Calculated properties

When the gas-phase dissociation Te(OH)2⁺ → Te(OH) + OH⁺ is calculated with ωB97M-V//ωB97X-D3(BJ) (remark: not checked against measurements), the dissociation energy D_0 is 7.44 eV.
When the gas-phase dissociation BCl2(OPh)⁺ → BCl(OPh)⁺ + Cl is calculated with ωB97M-V//ωB97X-D3(BJ) (remark: not checked against measurements), the dissociation energy D_0 is 2.87 eV.